With GGA-PBEsol, we obtain for monoclinic UVMoO<sub>6</sub> (uranium vanadium molybdenum oxide) (Cm, #8) a magnetic moment per atom of 0.55 μB per atom.
With DFT-LDA, we obtain for the (100) facet of tetragonal Hf<sub>2</sub>In<sub>4</sub>Ga intermetallic (P4/mbm, #127) (film 15.0 angstroms in thickness) a work function Φ of 3.86 eV.
With HSE, we obtain for the (100) surface of Zr2PtSi2Ge (Pmn21) (6.0 Å film) a density of states within about 0.2 eV of the Fermi energy of 0.393 states/eV per atom.
Calculations on the As<sub>S</sub> defect (site 4 of 5) in trigonal Zr<sub>2</sub>Sn<sub>2</sub>S<sub>5</sub>Se<sub>3</sub> (P3m1, #156) (1-in-20 replacement) with r2SCAN+D3(BJ) yield a lattice parameter a of 3.732 Å, a cell parameter along the c axis of 23.83 Å, a ⟨d<sub>NN</sub>⟩ (dopant site, 3-fold coordination) of 2.704 Å and a relative change in mean atomic volume of -0.290 %.
Calculations on the Nb<sub>Sc</sub> (q = 0) defect in cubic ScNbCo<sub>4</sub> intermetallic (F-43m, #216) (24-atom supercell, referenced to the pure elements) with DFT-LDA (remark: doubtful: it includes the strain energy of another functional's geometry) yield an E<sub>f</sub> of 0.75 eV.
Calculations on the Ga<sub>Cd</sub> defect (site 3 of 3) in monoclinic Cd<sub>3</sub>Zn<sub>2</sub>Te<sub>5</sub> (cadmium zinc telluride) (Cm, #8) (1-in-9 replacement) with DFT-LDA (remark: doubtful) yield a total spin magnetic moment of the cell of 0.319 Bohr magnetons and a highest spin magnetic moment among all atomic sites of 0.059 Bohr magnetons.
With r²SCAN, we obtain for the (110) facet of tetragonal RhCo intermetallic (I4<sub>1</sub>/amd, #141) (film 9.0 angstroms in thickness) a density of states within about 0.2 eV of the Fermi energy of 0.901 states/eV per atom, a spin polarization near E<sub>F</sub> of -49.19 % and a highest spin magnetic moment among all atomic sites of 2.232 Bohr magnetons.
Calculations on MgAgCu2 (I-4m2) with r²SCAN yield a formation enthalpy of -0.01 eV/atom.
With rev-vdW-DF2, we obtain for orthorhombic ZrI<sub>2</sub>Br (Amm2, #38) an atomic volume of 35.6 Å³ per atom.
Calculations on the (100) facet of orthorhombic V<sub>5</sub>Sn intermetallic (Cmmm, #65) (film 8.7 angstroms in thickness) with r²SCAN yield a density of states within about 0.2 eV of the Fermi energy of 1.044 states/eV per atom.
With HSE, we obtain for the (001) facet of trirutile zinc tantalate (film 13.7 angstroms in thickness) an E<sub>surf</sub> of 1.97 J m⁻².
Calculations on In3GaAs4 (Amm2) with HSE yield an atomic volume of 28.5 Å³ per atom.
With mTASK, we obtain for the Mo<sub>Al</sub> defect in orthorhombic yttrium monoaluminate (1-in-8 replacement) (remark: doubtful: differences from other cells or methods may come from unequal k-meshes, smearings or other settings) a highest spin magnetic moment among all atomic sites of 2.523 Bohr magnetons.
Calculations on the Pb<sub>Si</sub> defect in orthorhombic MgCu<sub>2</sub>SiS<sub>4</sub> (Pmn2<sub>1</sub>, #31) (1-in-4 replacement) with r²SCAN yield a substitutional energy of 2.14 eV.
Calculations on rhombohedral manganese disulphide (MnS<sub>2</sub>) (R-3m, #166) with rev-vdW-DF2 yield a density of states within about 0.2 eV of the Fermi energy of 0.492 states/eV per atom, a spin polarization near E<sub>F</sub> of -17.08 % and a highest spin magnetic moment among all atomic sites of 2.731 Bohr magnetons. In the lab, MnS2 (Pa-3) shows an ordered moment of 5 μB (for Mn, 4.2 K).
With r2SCAN0, we obtain for the As<sub>O</sub> defect (5-fold site) in high-temperature hexagonal barium aluminum oxide (12.5% As-doped) a calculated HOMO-LUMO energy gap ΔE<sub>HL</sub> of 2.319 eV, a total spin magnetic moment of the cell of 1 Bohr magnetons and a highest spin magnetic moment among all atomic sites of 0.467 Bohr magnetons.